First-principles data

According to HSE06, Mn incorporated on the Ti sublattice in tetragonal strontium titanate (I4/mcm) (defect charge 0, electron spin 3/2, point symmetry ~C1) (remark: some of the distortion may be the host's own; its structure isn't quite that of the measured centre) has a net spin on all the Mn atoms of 2.89 electrons, a net spin on all the O atoms of 0.10 electrons, a net spin on all the Sr atoms of 0.01 electrons and a net spin on all the Ti atoms of 0.00 electrons.